First-principles data

With PBE, we obtain for AgCuO₂ in C2/m a magnetic moment of 0.00 μB/atom. With r2SCAN, we obtain for CdNa₂O₂ in Pnma a volume of 14.4 Å³/atom. Calculations on EuF₆Li₂Sr in Fm3̄m with r²SCAN+U, with Eu²⁺ and U = 5 eV yield a position of the lowest empty 4f level by r2SCAN+U of 14.7 eV and a position of the highest filled 4f level by r2SCAN+U of 3.7 eV. Calculations on AgCrF₆Mn in R3 with PBE yield a magnetic moment of 0.89 μB/atom. Calculations on As₂BK₃ in C2/c with PBE yield a computed band gap of 1.31 eV. Calculations on TbLuS3 in Cmcm with r2SCAN (remark: 4f levels left out) yield a computed least direct gap of 1.49 eV. Calculations on B31 MnP with r2SCAN yield a density of 5.78 g/cm³, an energy above competing phases of -47 meV/atom, a cohesive energy of 3.87 eV/atom and a states at Fermi level of 0.47 per eV per atom. When it is measured, the density is 5.706 g/cm³ (X-ray). Calculations on B₂CLaPd₂ in I4/mmm with r2SCAN yield a density of 7.93 g/cm³, a cohesive energy of 5.93 eV/atom and a states at Fermi level of 0.321 per eV per atom. Calculations on CrMg₂Mn₃O₈ in C2/m with r2SCAN yield a computed band gap of 0.37 eV. With r2SCAN, we obtain for K₃S₄Sb in I4̄3m a density of 2.62 g/cm³, an energy above competing phases of 7 meV/atom and a cohesive energy of 3.18 eV/atom. Calculations on Li₂S in P6̄2m with r2SCAN yield a formation energy of -1.44 eV/atom. Experiment gives Li2S (Fm-3m) a formation enthalpy of -106.7 kcal/mol (298 K). With r²SCAN+U, we obtain for Cr₂O₅Te in Ama2 a computed band gap of 1.67 eV. Calculations on BReSi in Pnma with r2SCAN yield a formation energy of -0.35 eV/atom. Calculations on LaN₂Sb in P2₁2₁2₁ with diffusion Monte Carlo on cohesion (with LDA's fixed nodes, against r²SCAN+rVV10) yield a correction by diffusion Monte Carlo to the cohesive energy of -0.01 eV per atom. Calculations on Fe₂S₂Y in P3̄m1 with r2SCAN (remark: the magnetic order is undecided) yield a largest atomic moment of 2.77 μB, a magnetisation of 0.00 T, a size of the spin polarisation at Fermi level of 0.0 % and a lead of parallel spins over the best other order of -3.8 meV per magnetic atom. Calculations on Ge₂KRu₂ in I4/mmm with r2SCAN yield a computed band gap of 0.00 eV.